Calculated properties

With DFT-PBE, we obtain for Al2PAs in P3m1 ((0001)-plane biaxial strain: +3.6%) a calculated E_g of 1.27 eV.